Calculated properties

binary-encounter-Bethe (BEB) theory on G0W0 levels//ωB97X-D3(BJ) gives gaseous PH(CF3) (name: hydrido(trifluoromethyl)phosphorus) (remark: not checked against measurements) a total electron-impact ionization cross section at 100 eV of 8.48 Å², a total electron-impact ionization cross section at 200 eV of 7.36 Å², a total electron-impact ionization cross section at 500 eV of 4.67 Å² and a total electron-impact ionization cross section at 1000 eV of 2.93 Å².